Calculations on Nb5C4N (C2/m) with PBEsol yield an ωln of 26.4 meV, an intrinsic London penetration depth of 43 nm, a ξ0 (clean limit) of 28 nm, a superconducting gap variation over the Fermi surface of 25 % and an electron–phonon coupling constant times mean square phonon energy of 1344 meV².
With r²SCAN+rVV10, we obtain for SiSF8 (P21/m) a ρ of 2.66 g/cm³, a signed distance to the hull of all other phases (positive above) of 21 meV/atom and a cohesive energy Ec of 4.05 eV/atom.